{"formula": "rutile germanium oxide", "case": "Os_{Ge} defect, charge 0, spin 1, about D2h symmetry, nucleus: Ge with 6 O at 1.86 to 1.91 Å, 3.46 Å from the atom with the most spin, mean of 4 alike", "xc": "DD-PBE0 on HSE06 geometries", "germanium-73 quadrupole coupling constant (QCC) [MHz]": 17.6, "atomic spin population (Voronoi partitioning) [electrons]": 0.004}